Computed values

Formula; Theory; Remark; log10 k_b (s⁻¹ per site, unit coverages) at 300 °C
Ru(C₂H₄)Cl(CO)₃(a) → RuCl(CO)₃(a) + C₂H₄(a), RuAl(110), Al/Ru termination; harmonic transition-state theory on RPBE//rev-vdW-DF2; no saddle was found on the path; 10.5